Q: What does ωB97M-V//ωB97X-D3(BJ) give for the gas-phase dissociation SbH2(iPr) → SbH(iPr) + H (remark: not checked against measurements)?
A: The bond cleavage energy at 0 K is 2.78 eV.

Task: estimate the r2SCAN+rVV10 result for a free-standing (101) film of 6 cation layers cut from tetragonal (P42/nmc) HfO2 (indexed on a 3.6 × 3.6 × 5.2 Å cell, bare, doped with 2 Al for Hf and 1 O vacancy per 45 Å² cell, dopants in the outermost cation layer) (remark: not checked against measurements; the doped film is only metastable).
Answer: solution energy E_sol with respect to α-alumina and monoclinic HfO2 0.507 eV per Al and change in vacuum-level offset upon doping (face nearer the dopants minus far face) 0.13 eV

Q: What does B2GP-PLYP-D3(BJ)//ωB97X-D3(BJ) give for the Cl⁻ + Zn channel in DEA to gaseous ZnCl (remark: not checked against measurements)?
A: The thermochemical threshold at 0 K is -1.41 eV.

Task: estimate the r2SCAN meta-GGA result for polar Pca2₁ HfO2 containing Pb on 3.12% of cation sites together with compensating O-site vacancies on 1.56% of O sites (unstressed, one Hf31PbO63 SQS, uniform polarization inversion, SA-type oxygen displacement across the cation planes, Pbcm structure on the path) (remark: the same calculation in r2SCAN+rVV10 missed its lab check; real films switch at far lower fields).
Answer: intrinsic Ec from the steepest slope of the path (forward) 20.0 MV/cm and backward intrinsic coercive field (maximum-slope estimate from the switching path) 18.0 MV/cm

Q: What does r2SCAN+rVV10//rev-vdW-DF2 give for the reaction CCHCHCHCC* → CCHCHCHC* + C* on Rh(211) (remark: the same calculation in rev-vdW-DF2 missed its lab check; the slab's lower magnetic state isn't used)?
A: The activation barrier relative to the adsorbed reactant is 1.29 eV.

Task: estimate the one-shot HSE06 on r2SCAN+rVV10 orbitals and geometries result for an unsupported (100) nanosheet comprising 6 cationic layers of m-HfO2 (P21/c) (27 Å² surface cell, 1 × (one O swapped for 2 F) on each of the top and bottom faces) (remark: not checked against measurements; the k-mesh can miss a band edge).
Answer: VBM depth below the mean vacuum level of the two faces 9.89 eV, electron affinity E_vac − EC (avg. of both sides) 3.94 eV and calculated bandgap energy (counting any surface states) 5.94 eV

Task: estimate the HSE06 ΔSCF on r2SCAN+rVV10 geometries result for a surface O atom (bonded to Si, and to Hf of the adsorbate; level with the adsorbate-free surface's top heavy atom; one of 2 alike) beside the adsorbed product of the step O-H* + O-Hf(NEtMe)3* → (O)2Hf(NEtMe)2* + HNEtMe (earlier: Hf(NEtMe)4 binds at O-H and loses NEtMe as HNEtMe) on Si(100)-(2×1) slab with one OH at the same end of every dimer in a row and one H at the opposite end (adsorbate coverage of 0.85 per nm²) (remark: its lab check passed, but had no case like this; the product may have lower forms).
Answer: O 1s binding energy (referenced to the vacuum level of the adsorbate-free surface, calibrated to one measured line) 535.08 eV

Task: estimate the ωB97M-V//ωB97X-D3(BJ) result for gaseous MoH2F3⁻ (anion of: trifluorodihydridomolybdenum).
Answer: spin multiplicity of the ground state 3

Task: estimate the r2SCAN meta-GGA result for a Zn atom (bonded to 4 O; 2.60 Å from the defect) at an O vacancy holding one H (charge +1; as H on metal; the missing O was bonded to 3 In and 1 Zn; nearest metals In at 2.0 Å, In at 2.3 Å, In at 2.5 Å, Zn at 2.6 Å and Zn at 2.6 Å) in non-crystalline In-Zn oxide of metal composition In:Zn = 1:1 (remark: not checked against measurements; a learned potential made the glass; without the cell's charged background, about 0.2 eV higher per unit of positive charge; with the core hole its sign may differ).
Answer: initial-state Zn 1s core-level binding energy shift relative to the Zn average in the defect-free film 0.02 eV and initial-state chemical shift of the Zn 1s XPS binding energy from the same atom's defect-free value -0.15 eV

Task: estimate the DD-r2SCAN result for Rh on Si's site in beta-Si3N4 [P63/m] (in its lowest form at each charge) (remark: not checked against measurements).
Answer: relaxation volume for q = -1, EF at the VBM 8.8 Å^3 and relaxation volume of the defect with charge -1, electron chemical potential at the CBM 6.6 Å^3

Q: What does a collision-limit estimate on PBE0-D3(BJ) give for the gas-phase reaction W(CO)5(PMe3) → W(CO)4(PMe3) + CO (remark: not checked against measurements)?
A: The log₁₀ of the upper-bound high-pressure-limit rate coefficient in s⁻¹ at 200 °C is -4.7, the log₁₀ of the upper-bound high-pressure-limit rate coefficient in s⁻¹ at 300 °C is -0.7 and the log₁₀ of the upper-bound high-pressure-limit rate coefficient in s⁻¹ at 400 °C is 2.1.

Task: estimate the harmonic transition-state theory on rev-vdW-DF2 result for CF3C(O)O* → CF3CO* + O* on Ru(0001) (remark: this method missed its lab check on barriers).
Answer: log10 of the forward rate coefficient in s⁻¹ at 200 °C 5.5, log10 of the forward rate coefficient in s⁻¹ at 300 °C 6.8, log10 of the forward rate coefficient in s⁻¹ at 400 °C 7.6 and base-10 logarithm of the per-site reverse rate constant in s⁻¹ at 300 °C and unit coverages 2.5